Calculated properties

B3LYP-D4/C-PCM gives the first intermediate in the aqueous cleavage of the Si-N bond of Si(NH2)3-N(CH3)2 (a cluster model of SiCN) by water (helped by H3PO4) (3 further explicit waters, etchant at 1 mol/L, associative path; at this point: adduct) a Si–N(leaving group) distance of 2.001 Å, a d(Si–O) of the new bond of 1.658 Å and an angle between the newly bound group and the leaving group at the reaction center of 86 deg.

B3LYP-D4/C-PCM predicts that the first TS along the Si-N cleavage path for attack of HF on the silicon nitride model cluster Si(NH2)2F-NHSiH3 (solvent: water) (3 further explicit waters, etchant at 1 mol/L, associative path; at this point: Si-F forms) has a Si–N(leaving group) distance of 1.688 Å, a magnitude of the imaginary frequency ν‡ of 96 cm^-1, a d(Si–F) of the forming bond of 2.689 Å and a bond angle between the attacking and departing groups of 82 deg.

B3LYP-D4/C-PCM gives the second transition state in the aqueous cleavage of the Si-N bond of Si(NH2)2-NH in the ring Si(NH2)2NH(SiH2NH) (a cluster model of silicon nitride) by acid hydrolysis with H3O⁺ (3 further explicit waters, etchant at 1 mol/L, associative path; at this point: H transfer) a Si–N(leaving group) distance of 1.852 Å and a magnitude of the imaginary frequency ν‡ of 516 cm^-1.

B3LYP-D4/C-PCM predicts that the sixth transition state in the aqueous cleavage of the Si-N bond of Si(NH2)3-N(SiH3)2 (a cluster model of silicon nitride) by H3PO4 with H3O⁺ (3 further explicit waters, etchant at 1 mol/L, its parts already together, associative path; at this point: Si-N breaks) has a Si–N(leaving group) distance of 2.748 Å and a magnitude of the imaginary frequency ν‡ of 102 cm^-1.

ωB97X-D3(BJ) predicts that the transition state of the gas-phase reaction Si(CH3)2(N(CH3)2)2 + cyclo[OSiH2OSiH2OSiH2] → Si(CH3)2(N(CH3)2)(OSiH2OSiH2OSiH2N(CH3)2) (singlet path; second reactant: a molecular model of a siloxane ring of three Si; surface modeled: silica) has a r_Si–N (breaking bond) of 1.93 Å, a Si–N Mayer BO (bond being broken) of 0.71, a r_Si–O (breaking bond) of 1.83 Å, a Si–O Mayer BO (bond being broken) of 0.68, a bond-forming Si···O distance of 1.81 Å and a Mayer bond order between the bond-forming Si and O atoms of 0.75.

ωB97X-D3(BJ) gives gaseous Si(NH2)4 (name: tetraaminosilane) a distance from central Si to ligand N of 1.720 Å, a smallest angle between two Si–N bonds at the same Si atom of 103 deg and a ∠(N–Si–N)_max of 124 deg.

B3LYP-D4/C-PCM predicts that the first transition state in the aqueous cleavage of the Si-N bond of Si(NHSiH3)2F-NHSiH3 (a cluster model of silicon nitride) by F⁻ with NH4⁺ (3 further explicit waters, etchant at 1 mol/L, its parts already together, associative path; at this point: Si-F forms) has a Si–N(leaving group) distance of 1.708 Å, a magnitude of the imaginary frequency ν‡ of 76 cm^-1, a d(Si–F) of the forming bond of 2.641 Å and a bond angle between the attacking and departing groups of 80 deg.

B3LYP-D4/C-PCM gives the fourth transition state in the aqueous cleavage of the Si-N bond of SiF3-NHSiH3 (a cluster model of silicon nitride) by water (helped by H3PO4) (3 further explicit waters, etchant at 1 mol/L, associative path; at this point: H transfer) a Si–N(leaving group) distance of 1.932 Å and a magnitude of the imaginary frequency ν‡ of 753 cm^-1.

B3LYP-D4/C-PCM gives the first TS along the Si-N cleavage path for attack of HCl on the silicon nitride model cluster Si(NHSiH3)2F-NHSiH3 (solvent: water) (3 further explicit waters, etchant at 1 mol/L, its parts already together, associative path; at this point: Si-Cl forms) a Si–N(leaving group) distance of 1.822 Å, a magnitude of the imaginary frequency ν‡ of 68 cm^-1, a d(Si–Cl) of the forming bond of 2.840 Å and a bond angle between the attacking and departing groups of 83 deg.

B3LYP-D4/C-PCM gives the intermediate in the aqueous cleavage of the Si-N bond of Si(OSiH3)2(OH)-NHSiH3 (a cluster model of silicon oxynitride) by HF2⁻ (3 further explicit waters, etchant at 1 mol/L, associative path; at this point: adduct) a Si–N(leaving group) distance of 1.993 Å, a d(Si–F) of the new bond of 1.714 Å and an angle between the newly bound group and the leaving group at the reaction center of 175 deg.

B3LYP-D4/C-PCM predicts that the fifth intermediate in the aqueous cleavage of the Si-N bond of Si(NH2)3-N(CH3)2 (a cluster model of SiCN) by water (helped by H3PO4) (3 further explicit waters, etchant at 1 mol/L, associative path; at this point: adduct) has a Si–N(leaving group) distance of 2.008 Å, a d(Si–O) of the new bond of 1.664 Å and an angle between the newly bound group and the leaving group at the reaction center of 90 deg.

B3LYP-D4/C-PCM predicts that the first intermediate in the aqueous cleavage of the Si-N bond of Si(NHSiH3)2F-NHSiH3 (a cluster model of silicon nitride) by HF with H3O⁺ (3 further explicit waters, etchant at 1 mol/L, its parts already together, associative path; at this point: adduct) has a Si–N(leaving group) distance of 1.878 Å.